With harmonic transition-state theory on rev-vdW-DF2, we obtain for the bond scission of adsorbed CH₃CH₂CH that gives CH₃CH₂C* and H* on ruthenium (10-11) (remark: this method missed its lab check on barriers) a log10 of the rate constant of the forward reaction in s⁻¹ at 200 °C of 11.5, a log10 of the rate constant of the forward reaction in s⁻¹ at 300 °C of 11.8, a log10 of the rate constant of the forward reaction in s⁻¹ at 400 °C of 12.0 and a log10 of the site-normalized backward rate constant in s⁻¹ at unit coverages, 300 °C of 3.1. Calculations on the reaction MoO2Cl2* + B* → MoO2Cl* + BCl* on Mo(111) with harmonic transition-state theory on rev-vdW-DF2 (remark: this method missed its lab check on barriers; the barrier may be too low, as DFT didn't follow the whole path) yield a log10 of the forward rate constant in s⁻¹ at 200 °C, per site at unit coverages of 4.2, a log10 of the forward rate constant in s⁻¹ at 300 °C, per site at unit coverages of 5.7, a log10 of the forward rate constant in s⁻¹ at 400 °C, per site at unit coverages of 6.8 and a log10 of the site-normalized backward rate constant in s⁻¹ at unit coverages, 300 °C of 7.1. With harmonic transition-state theory on rev-vdW-DF2, we obtain for the reaction MoBr4* + Si* → MoBr3* + SiBr* on Mo/Si-terminated tetragonal MoSi2(110) (remark: this method missed its lab check on barriers) a log10 of the forward rate constant in s⁻¹ at 200 °C, per site at unit coverages of 1.8, a log10 of the forward rate constant in s⁻¹ at 300 °C, per site at unit coverages of 3.8, a log10 of the forward rate constant in s⁻¹ at 400 °C, per site at unit coverages of 5.2 and a log10 of the site-normalized backward rate constant in s⁻¹ at unit coverages, 300 °C of 10.0. With harmonic transition-state theory on optB88-vdW//rev-vdW-DF2, we obtain for O₃* → O₂* + O* on Ir(111) precovered with 5.8 O/nm² (lateral cell area: 1.03 nm²) (remark: the same calculation in rev-vdW-DF2 missed its lab check on clean surfaces' barriers; an adsorbed state may be short-lived; it may split as it lands; no saddle was found on the path) a log10 of the rate constant of the forward reaction in s⁻¹ at 200 °C of 13.0, a log10 of the rate constant of the forward reaction in s⁻¹ at 300 °C of 13.1 and a log10 of the rate constant of the forward reaction in s⁻¹ at 400 °C of 13.1. Calculations on the cleavage of adsorbed C₂H₂ into 2 surface-bound CH fragments on the Si-terminated (210) facet of TiSi (unit cell with b < c < a) with harmonic transition-state theory on RPBE//rev-vdW-DF2 yield a log10 of the rate constant of the forward reaction in s⁻¹ at 200 °C of -0.4, a log10 of the rate constant of the forward reaction in s⁻¹ at 300 °C of 2.0, a log10 of the rate constant of the forward reaction in s⁻¹ at 400 °C of 3.7, a log10 of the site-normalized backward rate constant in s⁻¹ at unit coverages, 300 °C of 4.5 and a log10 of the reactive uptake coefficient per gas-surface collision at T = 300 °C of -0.3. With harmonic transition-state theory on optB88-vdW//rev-vdW-DF2, we obtain for the reaction HCOOH* → CHOH* + O* on Rh(111) precovered with 6.0 CO per nm² (1.01 nm² cell) (remark: the same calculation in rev-vdW-DF2 missed its lab check on clean surfaces' barriers) a log10 of the rate constant of the forward reaction in s⁻¹ at 200 °C of -2.1, a log10 of the rate constant of the forward reaction in s⁻¹ at 300 °C of 0.2, a log10 of the rate constant of the forward reaction in s⁻¹ at 400 °C of 1.9, a log10 of the site-normalized backward rate constant in s⁻¹ at unit coverages, 300 °C of 6.9 and a log10 of the reactive sticking coefficient at 300 °C, neglecting site blocking by the layer of -7.2. With harmonic transition-state theory on RPBE//rev-vdW-DF2, we obtain for the reaction Al(CH3)3* + TiF4* → Al(CH3)3F* + TiF3* on Al-terminated γ-TiAl(110) (remark: a much lower path may exist; only an estimate, as no saddle converged; further bonds break past the saddle) a log10 of the forward rate constant in s⁻¹ at 200 °C, per site at unit coverages of -7.3, a log10 of the forward rate constant in s⁻¹ at 300 °C, per site at unit coverages of -3.7 and a log10 of the forward rate constant in s⁻¹ at 400 °C, per site at unit coverages of -1.2. Calculations on OH* → H* + O* on Si-terminated Mo₃Si(110) with harmonic transition-state theory on RPBE//rev-vdW-DF2 yield a log10 of the rate constant of the forward reaction in s⁻¹ at 200 °C of 0.8, a log10 of the rate constant of the forward reaction in s⁻¹ at 300 °C of 2.8, a log10 of the rate constant of the forward reaction in s⁻¹ at 400 °C of 4.2 and a log10 of the site-normalized backward rate constant in s⁻¹ at unit coverages, 300 °C of 6.2. Calculations on the reaction cyclo[CH(SiH)CHCHCHCH]* → cyclo[CH(Si)CHCHCHCH]* + H* on Si-terminated CoSi2(111) with harmonic transition-state theory on RPBE//rev-vdW-DF2 yield a log10 of the rate constant of the forward reaction in s⁻¹ at 200 °C of 2.4, a log10 of the rate constant of the forward reaction in s⁻¹ at 300 °C of 4.2, a log10 of the rate constant of the forward reaction in s⁻¹ at 400 °C of 5.5 and a log10 of the site-normalized backward rate constant in s⁻¹ at unit coverages, 300 °C of 0.4. With harmonic transition-state theory on rev-vdW-DF2, we obtain for the reaction IrI2* → IrI* + I* on Al/Ir-terminated IrAl(110) (remark: this method missed its lab check on barriers) a log10 of the rate constant of the forward reaction in s⁻¹ at 200 °C of 5.9, a log10 of the rate constant of the forward reaction in s⁻¹ at 300 °C of 7.1, a log10 of the rate constant of the forward reaction in s⁻¹ at 400 °C of 8.0 and a log10 of the site-normalized backward rate constant in s⁻¹ at unit coverages, 300 °C of 10.7. Calculations on the elementary reaction SiH₄* → SiH₃* + H* on the Si-terminated (111) surface of C54-phase TiSi₂ at a preadsorbed Ti coverage of 17.6 nm⁻² (lateral cell area: 1.36 nm²) with harmonic transition-state theory on RPBE//rev-vdW-DF2 (remark: an adsorbed state may be short-lived; it may split as it lands; the program warned about an electronic state; the saddle is mainly another motion than the bond's breaking) yield a log10 of the rate constant of the forward reaction in s⁻¹ at 200 °C of 11.6, a log10 of the rate constant of the forward reaction in s⁻¹ at 300 °C of 11.7 and a log10 of the rate constant of the forward reaction in s⁻¹ at 400 °C of 11.7. With harmonic transition-state theory on rev-vdW-DF2, we obtain for Al(CH₃)₂F* → Al(CH₃)F* + CH₃* on Al/Rh-terminated RhAl(110) (remark: this method missed its lab check on barriers) a log10 of the rate constant of the forward reaction in s⁻¹ at 200 °C of 12.9, a log10 of the rate constant of the forward reaction in s⁻¹ at 300 °C of 12.9, a log10 of the rate constant of the forward reaction in s⁻¹ at 400 °C of 12.9, a log10 of the site-normalized backward rate constant in s⁻¹ at unit coverages, 300 °C of 11.0 and a log10 of the reactive uptake coefficient per gas-surface collision at T = 300 °C of 0.0. With harmonic transition-state theory on r²SCAN+rVV10//rev-vdW-DF2, we obtain for the reaction CH3CH2CH2CH* → CH3CH2CH2C* + H* on Si-terminated ZrSi2(021) (axes c < a < b) (remark: the same calculation in rev-vdW-DF2 missed its lab check on barriers) a log10 of the rate constant of the forward reaction in s⁻¹ at 200 °C of 5.0, a log10 of the rate constant of the forward reaction in s⁻¹ at 300 °C of 6.4, a log10 of the rate constant of the forward reaction in s⁻¹ at 400 °C of 7.4 and a log10 of the site-normalized backward rate constant in s⁻¹ at unit coverages, 300 °C of 2.3. With harmonic transition-state theory on r²SCAN+rVV10//rev-vdW-DF2, we obtain for Al(CH₃CH(CH₂)CH₃)3Br* → Al(CH₃CH(CH₂)CH₃)3* + Br* on the Al-terminated Al₃Ti(110) surface (remark: the same calculation in rev-vdW-DF2 missed its lab check on barriers) a log10 of the rate constant of the forward reaction in s⁻¹ at 200 °C of 7.2, a log10 of the rate constant of the forward reaction in s⁻¹ at 300 °C of 8.3, a log10 of the rate constant of the forward reaction in s⁻¹ at 400 °C of 9.1 and a log10 of the site-normalized backward rate constant in s⁻¹ at unit coverages, 300 °C of 8.3. Calculations on the dissociation of adsorbed CH₃CH(CH₃)NC(CH₃)NC(CH₂)CH₃ into adsorbed CH₃CH(CH₃)NC(CH₃)NC(CH)CH₃ and H on the Al/Ni-terminated NiAl(110) surface with harmonic transition-state theory on optB88-vdW//rev-vdW-DF2 (remark: the same calculation in rev-vdW-DF2 missed its lab check on barriers) yield a log10 of the rate constant of the forward reaction in s⁻¹ at 200 °C of 6.6, a log10 of the rate constant of the forward reaction in s⁻¹ at 300 °C of 7.9, a log10 of the rate constant of the forward reaction in s⁻¹ at 400 °C of 8.8 and a log10 of the site-normalized backward rate constant in s⁻¹ at unit coverages, 300 °C of 5.7. With harmonic transition-state theory on r²SCAN+rVV10//rev-vdW-DF2, we obtain for the bond scission of adsorbed CH₂N that gives CH₂* and N* on nickel (111) (remark: the same calculation in rev-vdW-DF2 missed its lab check on barriers) a log10 of the rate constant of the forward reaction in s⁻¹ at 200 °C of -2.8, a log10 of the rate constant of the forward reaction in s⁻¹ at 300 °C of 0.0, a log10 of the rate constant of the forward reaction in s⁻¹ at 400 °C of 1.9 and a log10 of the site-normalized backward rate constant in s⁻¹ at unit coverages, 300 °C of 3.2. Calculations on the reaction Co(Cp)* + H* → Co* + CpH* on Al/Co-terminated CoAl(110) with harmonic transition-state theory on rev-vdW-DF2 (remark: this method missed its lab check on barriers; the saddle is only one stage's, and another may be higher; the barrier may be too low, as DFT didn't follow the whole path; DFT didn't follow the whole path) yield a log10 of the forward rate constant in s⁻¹ at 200 °C, per site at unit coverages of -9.1, a log10 of the forward rate constant in s⁻¹ at 300 °C, per site at unit coverages of -5.4 and a log10 of the forward rate constant in s⁻¹ at 400 °C, per site at unit coverages of -2.8. Calculations on the reaction CH2OH* → HCHO* + H* on Si-terminated Mo5Si3(110) with harmonic transition-state theory on rev-vdW-DF2 (remark: this method missed its lab check on barriers) yield a log10 of the rate constant of the forward reaction in s⁻¹ at 200 °C of 6.2, a log10 of the rate constant of the forward reaction in s⁻¹ at 300 °C of 7.3, a log10 of the rate constant of the forward reaction in s⁻¹ at 400 °C of 8.2 and a log10 of the site-normalized backward rate constant in s⁻¹ at unit coverages, 300 °C of -1.4. Calculations on CoH(PF₃)₃* → CoH(PF₃)₂* + PF₃* on Co/Si-terminated CoSi(100) with harmonic transition-state theory on optB88-vdW//rev-vdW-DF2 (remark: the same calculation in rev-vdW-DF2 missed its lab check on barriers) yield a log10 of the rate constant of the forward reaction in s⁻¹ at 200 °C of 8.7, a log10 of the rate constant of the forward reaction in s⁻¹ at 300 °C of 9.4, a log10 of the rate constant of the forward reaction in s⁻¹ at 400 °C of 9.9 and a log10 of the site-normalized backward rate constant in s⁻¹ at unit coverages, 300 °C of -1.8. With harmonic transition-state theory on RPBE//rev-vdW-DF2, we obtain for Mo(NH₂)Br₂* dissociation to MoBr₂* + NH₂* on β-Mo₂N(001) (Mo/N termination) a log10 of the rate constant of the forward reaction in s⁻¹ at 200 °C of 9.2, a log10 of the rate constant of the forward reaction in s⁻¹ at 300 °C of 9.9, a log10 of the rate constant of the forward reaction in s⁻¹ at 400 °C of 10.4 and a log10 of the site-normalized backward rate constant in s⁻¹ at unit coverages, 300 °C of 8.7. With harmonic transition-state theory on optB88-vdW//rev-vdW-DF2, we obtain for cleavage of iodine from surface-bound SiBr₃I, with SiBr₃ and I both staying adsorbed, on TaSi₂(10-12) terminated by silicon (remark: the same calculation in rev-vdW-DF2 missed its lab check on barriers) a log10 of the rate constant of the forward reaction in s⁻¹ at 200 °C of 10.9, a log10 of the rate constant of the forward reaction in s⁻¹ at 300 °C of 11.2, a log10 of the rate constant of the forward reaction in s⁻¹ at 400 °C of 11.4 and a log10 of the reactive uptake coefficient per gas-surface collision at T = 300 °C of -0.8. With harmonic transition-state theory on rev-vdW-DF2, we obtain for cyclo[C(CH₂CH₃)(SiCl₃)CHCHCHCH]* → cyclo[C(CH₂CH₃)(SiCl₂)CHCHCHCH]* + Cl* on Si-terminated IrSi(011) (b < a < c) (remark: this method missed its lab check on barriers) a log10 of the rate constant of the forward reaction in s⁻¹ at 200 °C of -8.1, a log10 of the rate constant of the forward reaction in s⁻¹ at 300 °C of -4.4, a log10 of the rate constant of the forward reaction in s⁻¹ at 400 °C of -1.8, a log10 of the site-normalized backward rate constant in s⁻¹ at unit coverages, 300 °C of -19.8 and a log10 of the reactive uptake coefficient per gas-surface collision at T = 300 °C of -8.3. Calculations on the bond scission of adsorbed CH₃N(CH₂)CH₂CN(CH₃)CH₃ that gives CH₃N(CH)CH₂CN(CH₃)CH₃* and H* on cobalt (0001) with harmonic transition-state theory on rev-vdW-DF2 (remark: this method missed its lab check on barriers) yield a log10 of the rate constant of the forward reaction in s⁻¹ at 200 °C of 10.3, a log10 of the rate constant of the forward reaction in s⁻¹ at 300 °C of 10.8, a log10 of the rate constant of the forward reaction in s⁻¹ at 400 °C of 11.1 and a log10 of the site-normalized backward rate constant in s⁻¹ at unit coverages, 300 °C of 8.3. Calculations on the reaction (CH3)3CNH* → (CH3)3CN* + H* on N-terminated ε-TaN(10-11) with harmonic transition-state theory on RPBE//rev-vdW-DF2 yield a log10 of the rate constant of the forward reaction in s⁻¹ at 200 °C of 5.1, a log10 of the rate constant of the forward reaction in s⁻¹ at 300 °C of 6.5, a log10 of the rate constant of the forward reaction in s⁻¹ at 400 °C of 7.5 and a log10 of the site-normalized backward rate constant in s⁻¹ at unit coverages, 300 °C of -0.6.